Q: What does DFT-r2SCAN give for amorphous 89SiO<sub>2</sub>-11SrO (mol%) (remark: a learned potential made the glass)?
A: The static dielectric constant is 4.763.